Calculated properties

Task: estimate the LDA result for the (100) face of PbO<sub>2</sub> (lead dioxide) (space group Pnnm) (12.5 Å thick film).
Answer: IP 8.08 eV

Task: estimate the MACE-MPA-0 (machine-learned potential) result for In2Sb3GaTe9 (space group Cm) (remark: doubtful: it includes the strain energy of another functional's geometry).
Answer: formation energy from the elements -0.21 eV per atom

Task: estimate the SevenNet-0+D3(BJ) (machine-learned potential) result for the neutral cesium vacancy in Cs<sub>2</sub>SbOF<sub>5</sub> (space group I4mm) (vs. pure elements, 36 atoms/cell).
Answer: formation energy 4.74 eV

Measurements on CdSnAs2 (I-42d) find a band gap of 0.26 eV (chalcopyrite, 298 K).
Task: estimate the HSE06 result for chalcopyrite CdSnAs2 (space group I-42d).
Answer: calculated maximum gap around the Fermi energy 0.243 eV and calculated energy separation between the highest filled and lowest empty states 0.243 eV